DFT results

1. K2Ca2AsBi (space group P4mm), on the lattice of K2Ca2AsSb: DFT (PBE) elastic modulus C33 34.43 GPa, elastic modulus C44 6.43 GPa, Voigt-Reuss-Hill Poisson ratio ν_VRH 0.292, speed of sound (longitudinal, polycrystalline) 3.214 km s⁻¹, transverse acoustic velocity vT in polycrystalline form 1.740 km s⁻¹, Debye temperature from elastic constants 173.8 K